Compound & Space group & Case & Functional & Remark & Magnetic moment [μB/atom] \\
\hline
MnFe$_4$Co$_2$Pd & P4$_2$/mmc, #131 & - & DFT-PBEsol & - & 2.09 \\
TaNi$_7$ & Fm$\bar{3}$m, #225 & - & DFT-r2SCAN & doubtful & 0.29 \\
HfVS3Te & P3m1 & - & TM & - & 0.19 \\
Gd3AlO & P-4m2 & at 3 GPa & DFT-HSE06 & - & 0.00 \\
LiLa$_2$FeO$_6$ & R$\bar{3}$, #148 & +0.75% uniaxial strain along [0001] & WC & not the ground state & 0.30 \\
Co3As & Pm-3n & - & DFT-r2SCAN & - & 1.22 \\
FeAlSn & I4mm, #107 & +2.25% biaxial strain in the (001) plane & DFT (LDA) & - & 0.31 \\
HfVSn$_2$S$_8$ & P3m1, #156 & +1% biaxial strain in the (0001) plane & DFT (LDA) & doubtful: the smearing may have much effect on the result & 0.09 \\
ErAgIn & P-62m & - & WC & - & 0.84 \\
SbNiO$_3$ & Pnma, #62 & - & DFT-PBEsol & not the ground state & 0.19 \\
VZrS$_2$Se$_2$ & P$\bar{3}$m1, #164 & at 1 GPa & LDA (VWN) & - & 0.14 \\
AmOCl & P4/nmm & - & PBEsol+SOC & - & 1.89 \\
NiTaF$_6$ & I4/mmm, #139 & - & DFT (LDA) & - & 0.13 \\
Nb2MnFeIr2Al2 & P-4m2 & - & MS1 & - & 0.12 \\
URuIn$_5$ & P4/mmm, #123 & - & DFT-HSE06 & not the ground state & 0.41 \\
Ti$_2$Nb$_2$CoAl$_7$ & Imm2, #44 & - & DFT-r2SCAN & - & 0.13 \\
ZrMn$_6$AlIn$_3$Sn$_2$ & P$\bar{6}$m2, #187 & spins ferromagnetic & optB88-vdW & - & 0.92 \\
MnTe$_2$ & Cmce, #64 & -1.6% biaxial strain in the (001) plane & rev-vdW-DF2 & - & 0.88 \\
Gd$_3$Pt$_2$AuIn$_3$ & P$\bar{6}$2m, #189 & on the lattice of La3Pt2AuIn3 & DFT (LDA) & - & 2.35 \\
C$_4$H$_{16}$Cl$_4$FeN$_2$ & P2$_1$/c, #14 & - & PBEsol+SOC & - & 0.15 \\
SrCuMnGe$_2$ & I$\bar{4}$m2, #119 & - & DFT-PBEsol & - & 0.67 \\
Co$_2$PdGeSi$_2$ & P4/mmm, #123 & at 6 GPa & PBEsol+SOC & - & 0.17 \\
FePt$_2$Zn & Pmmm, #47 & spins up-up-down & DFT-r2SCAN & - & 0.29 \\
CrPt$_2$Cd & P4/mmm, #123 & +2.4% uniaxial strain along [110] & DFT-r2SCAN & - & 0.00 \\